First-principles data

1. HfAl (space group P4/mmm): PET-OMat-S (machine-learned potential) elastic constant C44 95.14 GPa, Poisson's ratio (Hill average) 0.285, longitudinal speed of sound in a polycrystal 4.385 km/s, transverse speed of sound in a polycrystal 2.404 km/s, elastic Debye temperature 300.1 K
2. MnFeSi4 (space group I422): MACE-MPA-0 (machine-learned potential) elastic constant C44 46.77 GPa, Poisson's ratio (Hill average) 0.287, longitudinal speed of sound in a polycrystal 6.840 km/s, transverse speed of sound in a polycrystal 3.736 km/s, elastic Debye temperature 533.8 K
3. Ti (space group Fm-3m): AM05 elastic constant C44 59.57 GPa, Poisson's ratio (Hill average) 0.351, longitudinal speed of sound in a polycrystal 5.885 km/s, transverse speed of sound in a polycrystal 2.817 km/s, elastic Debye temperature 368.9 K; vs experimental value: Ti (P63/mmc): Poisson's ratio = 0.34 (>99% pure), longitudinal speed of sound = 6000 m/s (293 K), transverse speed of sound = 3125 m/s (298 K); Ti (α, A3, P63/mmc): Debye temperature = 415 K
4. WZ aluminium arsenide, on the lattice of GaAs: PET-MAD-S 1.6+D3(BJ) (machine-learned potential) elastic constant C44 31.79 GPa, Poisson's ratio (Hill average) 0.269, longitudinal speed of sound in a polycrystal 5.804 km/s, transverse speed of sound in a polycrystal 3.264 km/s, elastic Debye temperature 383.2 K; vs experimental value: unstrained AlAs (F-43m): longitudinal speed of sound = 5.7 km/s (approximate, derived from GaAs/AlAs superlattice line frequencies with elastic model, along growth axis, Raman folded acoustic phonons); unstrained AlAs (cubic, F-43m): Debye temperature = 417 K (300 K); unstrained AlAs (zincblende, F-43m): Poisson's ratio = 0.3